Computed values

SrY2F8 (P4/mmm), point defect O_F, 1 in 24; r2SCAN+rVV10; theoretical energy separation between the highest filled and lowest empty states: 2.373 eV